DFT results

When TiVO4 (space group I-4m2) is calculated with PET-OMat-S (machine-learned potential), the lowest optical phonon frequency at Γ (imaginary shown as negative) is 88.60 1/cm.
When half-Heusler HoPtBi is calculated with PBEsol (remark: not the ground state), the net spin moment is 1.24 μB/atom.
We ran r2SCAN on Zr2HfN3 (space group Immm) (on the lattice of Zr2TiN3) and found that its computed E_g is 0.00 eV.
We ran PBEsol on Cr3AlN (space group Pm-3m) and found that its lowest optical phonon frequency at Γ (imaginary shown as negative) is 145.9 1/cm.
When Sn2GeSiO8 (space group Cmmm) (+2.4% uniaxial strain along [001]) is calculated with rigid-ion Morse (force field), the mean atomic volume is 10.5 Å^3/atom.
We ran PET-MAD-S 1.6 (machine-learned potential) on In4NP3 (space group R3m) and found that its G_H is 33.48 GPa, its VRH Young's modulus is 87.40 GPa, its C11 is 124.0 GPa, its C12 is 51.40 GPa, its C13 is 43.05 GPa and its C33 is 150.9 GPa.
We ran r2SCAN on HfRhGe (space group P-62m) (-2% [0001] uniaxial strain) and found that its electronic density of states near the Fermi level (within about 0.2 eV) is 0.639 states/eV per atom, its ΔE vs. the undeformed cell is 2.536 meV atom⁻¹ and its σ (uniaxial, tension positive) is -2.615 GPa.
When L21 NbRu2Al is calculated with LDA, the electronic density of states near the Fermi level (within about 0.2 eV) is 0.088 states/eV per atom.